Simulation summary

[PBE] Pt5ZnP (P4/mmm): lattice constant a = 3.922 Å, lattice constant c = 6.979 Å